First-principles data

- W(110) with a (2×1) array of threefold-coordinated O adatoms at a coverage of 0.5 ML, reaction MoOCl4 → MoOCl3* + Cl*, 1.13 nm² cell: r²SCAN+rVV10 (remark: a structure isn't fully relaxed) Bader net atomic charge of the reacting Mo at the saddle point 1.48 e, Bader net atomic charge of the reacting Cl at the saddle point -0.52 e
- pristine Mo(110), reaction C2H5S* → C2H5* + S* at a full inhibitor layer of diethyl disulfide (bound by Et2S2 → 2 C2H5S*; 2.6 per nm²), 1.54 nm² cell: r²SCAN+rVV10 Bader net atomic charge of the reacting Mo at the saddle point 0.30 e, Bader net atomic charge of the reacting C at the saddle point -0.20 e, Bader net atomic charge of the reacting S at the saddle point -0.77 e
- amorphous Ta2O5 with 4.7 OH per nm², carrying the product of O-H* + Mo(NMe2)4 → O-Mo(NMe2)3* + HNMe2 (with further changes of bonds), reaction Mo(NMe2)2(NMe2·H)* + H2 → MoH(NMe2)(NMe2·H)* + HNMe2, 1.27 nm² cell: r²SCAN+rVV10 (remark: one patch of a glass that a learned potential made; the precursor's own reaction is doubtful; the slab has a lower form) Bader net atomic charge of the reacting Mo at the saddle point 2.10 e, Bader net atomic charge of the reacting N at the saddle point -1.15 e
- amorphous Al2O3 with 7.2 OH per nm², carrying the product of O-H* + MoCp2H2 → O-MoH2(C5H5)* + CpH, reaction MoH2(C5H5)* + H2 → MoH3* + CpH, 1.11 nm² cell: r²SCAN+rVV10 (remark: one patch of a glass that a learned potential made; the slab has a lower form) Bader net atomic charge of the reacting Mo at the saddle point 1.79 e
- Cu<sub>2</sub>O(100) with a bridging-OH density of 5.6 nm⁻² (copper native-oxide model), holding the O-MoF<sub>5</sub>* left when MoF<sub>6</sub> reacts with O-H* and releases HF, reaction MoF5* + H2 → MoHF4* + HF, 1.43 nm² cell: r²SCAN+rVV10 (remark: the precursor's own reaction is doubtful; the saddle covers only part of the step) Bader net atomic charge of the reacting Mo at the saddle point 2.71 e, Bader net atomic charge of the reacting F at the saddle point -0.79 e
- amorphous HfO<sub>2</sub> with 6.7 OH/nm² after Mo(cht)(CO)<sub>3</sub> → Mo(cht)(CO)<sub>2</sub>* + CO, reaction Mo(cht)(CO)2* + H2 → Mo(cht)(CO)(H2)* + CO (with further changes of bonds), 1.19 nm² cell: r²SCAN+rVV10 (remark: one patch of a glass that a learned potential made; the precursor's own reaction is doubtful; the reference surface relaxed to a lower form; the surface rearranged as it relaxed) Bader net atomic charge of the reacting Mo at the saddle point 1.30 e, Bader net atomic charge of the reacting C at the saddle point 1.16 e
- pristine Rh(111), reaction MoCl5 → MoCl4* + Cl* at a full inhibitor layer of (dimethylamino)trimethylsilane (bound by SiMe3(NMe2) → SiC5H14N* + ½ H2; 2.0 per nm²), less one molecule per cell,, 0.99 nm² cell: r²SCAN+rVV10 (remark: r2SCAN+rVV10's magnetism here may be an artefact) Bader net atomic charge of the reacting Mo at the saddle point 1.56 e, Bader net atomic charge of the reacting Cl at the saddle point -0.49 e
- pristine Ir(111), reaction MoO2Cl2 → MoO2Cl* + Cl* at a full inhibitor layer of (dimethylamino)trimethylsilane (bound by SiMe3(NMe2) → SiC5H14N* + ½ H2; 1.9 per nm²), less one molecule per cell,, 1.59 nm² cell: r²SCAN+rVV10 Bader net atomic charge of the reacting Mo at the saddle point 2.02 e, Bader net atomic charge of the reacting Cl at the saddle point -0.47 e
- amorphous Si3N4 with 4.3 NH2 and 4.3 NH per nm², carrying the product of N-H* + MoO2(acac)2 → N-MoO2(acac)* + Hacac, reaction MoO2(acac)* + H2 → MoHO(OH)(acac)*, 2.33 nm² cell: r²SCAN+rVV10 (remark: one patch of a glass that a learned potential made; the precursor's own reaction is doubtful; the reference surface relaxed to a lower form; the slab has a lower form) Bader net atomic charge of the reacting Mo at the saddle point 2.62 e, Bader net atomic charge of the reacting O at the saddle point -0.97 e
- AlN(0001), with NH2 on three in four of the top Al atoms and NH3 on the rest, carrying the product of N-H* + Mo(NMe2)4 → N-Mo(NMe2)3* + HNMe2, reaction Mo(NMe2)3* + H2 → MoH(NMe2)2* + HNMe2, 1.00 nm² cell: r²SCAN+rVV10 (remark: the polar slab has an unscreened field; the precursor's own reaction is doubtful; the reference surface relaxed to a lower form) Bader net atomic charge of the reacting Mo at the saddle point 2.01 e, Bader net atomic charge of the reacting N at the saddle point -1.13 e
- wurtzite CoO(0001) with 5.7 bridging OH per nm² (a model of cobalt's native oxide), carrying the product of MoOF4 → MoOF3* + F*, reaction MoOF3* + H2 → MoHF3(OH)*, 1.40 nm² cell: r²SCAN+rVV10 (remark: the precursor's own reaction is doubtful) Bader net atomic charge of the reacting Mo at the saddle point 2.66 e, Bader net atomic charge of the reacting O at the saddle point -1.15 e
- disordered RuO2 layer on Ru(0001), with 3.8 OH per nm² (a model of ruthenium's native oxide), carrying the product of O-H* + MoOCl4 → O-MoOCl3* + HCl, reaction MoOCl3* + H2 → MoHCl3(OH)*, 1.57 nm² cell: r²SCAN+rVV10 (remark: one patch of a glass that a learned potential made) Bader net atomic charge of the reacting Mo at the saddle point 2.23 e, Bader net atomic charge of the reacting O at the saddle point -1.07 e